When Fe₂₈Ga₅Te₈ [No. 83] is calculated with r²SCAN, the maximum on-site magnetic moment is 3.01 Bohr magnetons, the μ0M is 1.22 T, the magnitude of the spin polarization at the Fermi level is 19 % and the E(lowest non-FM order) − E(FM) is 32 meV per magnetic atom.